Calculated properties

BaMg₂O₃ (#71) / rigid-ion Morse (force field) / volume 13.3 Å³ per atom
MnVCo₆Al₄ (#139) / PBEsol / volume 11.3 Å³ per atom
AuPbAsO4 (P-1) / PBEsol / volume 16.0 Å³ per atom
AlBAs2 (P-4m2), -1.5% biaxial strain in the (001) plane / optB88-vdW / volume 18.2 Å³ per atom